{"formula": "AgCuAl2Te4", "sg": "I-4", "case": "+3% biaxial strain in the (100) plane, other dimensions held", "xc": "PET-OMAD-S (machine-learned potential)", "strain-induced change in total energy [meV/atom]": 16.41, "avg. in-plane stress (+ = tension) [GPa]": 2.884}
{"formula": "InAlPAs", "sg": "P3m1", "case": "uniaxial strain ∥ [1-100]: -3%", "xc": "PET-OMat-S (machine-learned potential)", "strain-induced change in total energy [meV/atom]": 6.445, "uniaxial stress (tension positive) [GPa]": -2.703}
{"formula": "cubic cadmium difluoride", "case": "uniaxial strain ∥ [111]: -1.5%", "xc": "rev-vdW-DF2", "strain-induced change in total energy [meV/atom]": 0.738, "uniaxial stress (tension positive) [GPa]": -0.912}
{"formula": "monoclinic Ba2BiTaO6", "case": "(100) plane strained biaxially by +3%", "xc": "r2SCAN meta-GGA", "strain-induced change in total energy [meV/atom]": 23.51, "avg. in-plane stress (+ = tension) [GPa]": 7.531}
{"formula": "ThNBr (thorium nitride bromide)", "sg": "P4/nmm", "case": "-1.5% biaxial strain in (001), no Poisson relaxation", "xc": "DFT-LDA", "remark": "doubtful: it relaxed to a cell whose proportions differ from the given one's by over 8%", "strain-induced change in total energy [meV/atom]": 7.515, "avg. in-plane stress (+ = tension) [GPa]": -4.167}
{"formula": "Cu2ZnSiS2Te2", "sg": "C2", "case": "(001) plane strained biaxially by +0.75%", "xc": "PET-MAD-S 1.6 (machine-learned potential)", "strain-induced change in total energy [meV/atom]": 0.800, "avg. in-plane stress (+ = tension) [GPa]": 0.770}
{"formula": "SiTe2 (silicon ditelluride)", "sg": "I-42d", "case": "uniaxial strain ∥ [001]: -0.8%", "xc": "GGA-PBEsol", "strain-induced change in total energy [meV/atom]": 0.046, "uniaxial stress (tension positive) [GPa]": -0.057}
{"formula": "Ni3In", "sg": "P63/mmc", "case": "+4.5% biaxial strain in the (11-20) plane", "xc": "N12", "remark": "doubtful", "strain-induced change in total energy [meV/atom]": 35.02, "avg. in-plane stress (+ = tension) [GPa]": 9.919}
{"formula": "MgS2", "sg": "Pa-3", "case": "(001) plane strained biaxially by +2%", "xc": "GGA-PBEsol", "strain-induced change in total energy [meV/atom]": 5.915, "avg. in-plane stress (+ = tension) [GPa]": 2.480}
{"formula": "zinc-blende aluminium arsenide", "case": "+1.5% biaxial strain in (110), no Poisson relaxation", "xc": "DFT-LDA", "strain-induced change in total energy [meV/atom]": 5.488, "avg. in-plane stress (+ = tension) [GPa]": 2.568}
{"formula": "InBN2", "sg": "P-4m2", "case": "+3% uniaxial strain along [001], other dimensions held", "xc": "r2SCAN meta-GGA", "strain-induced change in total energy [meV/atom]": 11.63, "uniaxial stress (tension positive) [GPa]": 12.68}
{"formula": "MgNbVO2F8", "sg": "Cm", "case": "uniaxial strain ∥ [100]: +2.4%", "xc": "r2SCAN+D3(BJ)", "strain-induced change in total energy [meV/atom]": 1.221, "uniaxial stress (tension positive) [GPa]": 1.103}